Q: What does r2SCAN give for alpha-WB (I41/amd, #141) (remark: not checked against measurements)?
A: The fraction of the Fermi surface area on open sheets is 98 % and the contribution of closed hole sheets to the total Fermi surface area is 1 %.

Q: What does PBEsol give for manganese on Si sites in the tetragonal MoSi2(110) / Ti-terminated TiN(111) coincidence interface (solute coverage 1 atom per 0.71 nm², 4:9 coincidence cell, 0.1° rotation, TiN strained 0.9% and 0.6%) (remark: the same calculation in r2SCAN missed its lab check; an idealized interface, with no sites tried inside the TiN; the conductor would break within itself first)?
A: The solute-induced change in the work of separation per solute atom in the Rice-Wang model, solute on the MoSi2 side after fracture (negative = embrittling) is -0.81 eV.

Q: What does LAK on r²SCAN geometries give for a Zn atom (bonded to 5 O; 3.92 Å from the defect) at an O vacancy (charge 0; the missing O was bonded to 1 In, 2 Ga and 1 Zn; nearest metals Ga at 1.8 Å, In at 1.8 Å, Zn at 2.5 Å, Ga at 2.5 Å and Ga at 3.5 Å) in amorphous In-Ga-Zn oxide (In:Ga:Zn = 3:2:1) (remark: such values missed their lab check; a learned potential made the glass)?
A: The nuclear quadrupole coupling constant C_Q of ⁶⁷Zn is 11.2 MHz.

Task: estimate the LAK + defect scattering theory result for v_Al-N_i in hexagonal intermetallic Al5W (P6322, #182) (V_Al(6g)) (remark: not checked against measurements; only the initial slope, as a whole at.% may add far less; may not be converged with the cell's size; probably only metastable against splitting into two defects).
Answer: Tr(Δρ0)/(3c) (c → 0) 27.8 μΩ cm per at.%

Q: What does HSE06 on r²SCAN geometries give for an La atom dissolved interstitially in amorphous In2O3 (+3 charge state, Fermi level at the middle of the gap, averaged over supercells using the most stable site in each) (remark: not checked against measurements; a learned potential made the glass)?
A: The solution energy relative to an isolated La atom is -12.93 eV.

Task: estimate the r²SCAN ΔSCF on r²SCAN+rVV10 geometries result for a Sn atom (in C6H18N3Sn; bonded to 3 N, and to Ta of the surface) of reacted Sn(NMe2)4 (split into C6H18N3Sn (on Ta) and C2H6N (on Ta)) on bare cubic TaN(100), distorted (coverage 0.65 per nm²) (remark: its lab check passed, but had no case like this; the thin slab distorts; the surface is metastable, as it has a lower form; the slab is probably too thin, so it may be 0.4 eV off; its calibration, in a metal, may not carry over; other products may be lower).
Answer: EB(Sn 3d5/2) (EF = 0, calibrated to one experimental line) 486.57 eV

Task: estimate the PBEsol (partly with r²SCAN force constants) + T-matrix and Boltzmann transport result for the point defect Mg_Hf in m-HfO2 (q = +1, spin 1/2, defects at 1×10²⁶ m⁻³, phonon-electron scattering omitted, mean over crystal directions) (remark: the same calculation in r2SCAN missed its lab check on dopants that give free carriers; the defect's scattering is probably a little low; leaves out scattering by the defect's spin or reorientation; the host's anharmonic force constants fit less well than usual; rough, as a distortion around the defect is nearly unstable).
Answer: lattice thermal conductivity at room temperature with a boundary scattering length of 20 nm 4.11 W m-1 K-1, lattice thermal conductivity at room temperature with a boundary scattering length of 100 nm 5.52 W m-1 K-1 and lattice thermal conductivity at room temperature with a boundary scattering length of 1000 nm 7.08 W m-1 K-1

Task: estimate the rev-vdW-DF2 result for the band of the antisymmetric Si-O stretch of O bonded to C and Si (mixed with the O-C stretch of CH3 bonded to O; one mode per cell) at the reacting site after the step O-H* + SiPh(OMe)3 → O-SiPh(OMe)2* + MeOH on hydroxylated α-cristobalite SiO2(101) (single silanols, 4.9 OH/nm²) (A_cell = 1.6 nm²) (remark: not checked against measurements; the product may have lower forms).
Answer: IR intensity per cell with the field normal to the surface 2.7 km/mol

Q: What does r2SCAN give for an O atom (bonded to 4 Zn; 3.13 Å from the defect) at an O vacancy (charge 0; the missing O was bonded to 1 In and 3 Zn; nearest metals Zn at 1.3 Å, Zn at 1.5 Å, Zn at 2.1 Å, In at 2.6 Å and In at 3.4 Å) in amorphous In-Zn oxide (In:Zn = 1:5) (remark: not checked against measurements; a learned potential made the glass; includes a lasting rearrangement of the glass; with the core hole its sign may differ)?
A: The initial-state chemical shift of the O 1s binding energy from its mean in the defect-free film is 0.21 eV and the initial-state O 1s core-level binding energy shift relative to the same atom in the defect-free structure is 0.18 eV.

Q: What does PBE0-D3(BJ) on r²SCAN+rVV10 geometries give for the reaction Si-O + CH3OH → Si-OCH3 + H-O of one molecule with one Si-O bond in Si32C16O48H32 supercell representing OSG (SiCOH) with one CH2 bridge per three oxygen bridges (at a typical Si–O–Si linkage of 133°, breaking bond 1.62 Å, target Si bonded to 3 O and 1 C, leaving O to 2 Si) (remark: the glass is a bond-switching model)?
A: The calculated E_LUMO − E_HOMO at Γ for the starting cell without the molecule is 7.17 eV, the calculated reactant-state energy gap of the cell at the Gamma point (molecule alongside) is 7.33 eV and the calculated Eg(Γ) of the product cell is 7.19 eV.

Q: What does r2SCAN give for the point defect Mn_Al in corundum (Al2O3) (spin state with total moment 3 μB for defect charge +1 and 4 μB for defect charge 0)?
A: The ΔQ (+1/0) is 1.39 amu^½ Å and the max. atomic displacement, +1/0 is 0.14 angstrom.

Task: estimate the PBEsol result for the band of the Co-C stretch of C bonded to Co, O and three Rh (mixed with the symmetric Rh-C stretch of C bonded to Co, O and three Rh; the higher in wavenumber of 2 such; one mode per cell) at the reacting site after the step CoCp(CO)2 → Co(C5H5)(CO)* + CO* on bare Rh(111) (1.0 nm² cell) (remark: such values missed their lab check in r2SCAN+rVV10; the product may have lower forms).
Answer: harmonic frequency 530 cm⁻¹